Simulation summary

Calculations on Ge3Sb2O9 (P63/m) with r2SCAN meta-GGA yield a calculated density of 4.73 g/cc, a decomposition energy (negative if stable) of 23 meV per atom and a cohesive energy of 4.67 eV/atom.

Calculations on FePd12Pt3 (#229) with r2SCAN meta-GGA yield a calculated density of 13.38 g/cc, a decomposition energy (negative if stable) of 24 meV per atom, a cohesive energy of 4.49 eV/atom and a DOS(E_F) of 1.21 per eV per atom.

With r2SCAN+rVV10, we obtain for In2SSe2 (#160) a calculated density of 5.30 g/cc, a decomposition energy (negative if stable) of 1 meV per atom and a cohesive energy of 3.46 eV/atom.

Calculations on BrGdS (#59) with r2SCAN+rVV10 yield a calculated density of 5.02 g/cc, a decomposition energy (negative if stable) of 27 meV per atom and a cohesive energy of 5.20 eV/atom. Experiment gives BrGdS (monoclinic, P21/c) a density of 5.62 g/cm³ (X-ray density).

With r2SCAN meta-GGA, we obtain for Cs2HfTa3O9F3 (P213) a calculated density of 6.59 g/cc, a decomposition energy (negative if stable) of -1 meV per atom and a cohesive energy of 6.61 eV/atom.

Calculations on Ge2Y (#63) with r2SCAN meta-GGA yield a calculated density of 6.03 g/cc, a decomposition energy (negative if stable) of 33 meV per atom, a cohesive energy of 4.61 eV/atom and a DOS(E_F) of 0.43 per eV per atom.

Calculations on Ce2O4Sr (#63) with r2SCAN meta-GGA yield a calculated density of 6.15 g/cc, a cohesive energy of 6.43 eV/atom and a DOS(E_F) of 0.311 per eV per atom.

With r2SCAN+rVV10, we obtain for MgZn2BeTe4 (I-42m) a calculated density of 5.03 g/cc, a decomposition energy (negative if stable) of 19 meV per atom and a cohesive energy of 2.99 eV/atom.

Calculations on MoSi2-type Au2Al (I4/mmm) with r2SCAN meta-GGA yield a calculated density of 14.22 g/cc, a decomposition energy (negative if stable) of 18 meV per atom, a cohesive energy of 3.79 eV/atom and a DOS(E_F) of 0.22 per eV per atom.

With r2SCAN meta-GGA, we obtain for Mg2NiRhSb2 (#115) a calculated density of 6.58 g/cc, a decomposition energy (negative if stable) of 19 meV per atom, a cohesive energy of 3.60 eV/atom and a DOS(E_F) of 0.53 per eV per atom.

Calculations on Ba4Mn5O18Rb2Te (#166) with r2SCAN+U yield a calculated density of 5.86 g/cc and a decomposition energy (negative if stable) of 38 meV per atom.

Calculations on CsMo3S2Se6Ta (#187) with r2SCAN+rVV10 yield a calculated density of 5.30 g/cc, a decomposition energy (negative if stable) of 6 meV per atom and a cohesive energy of 4.78 eV/atom.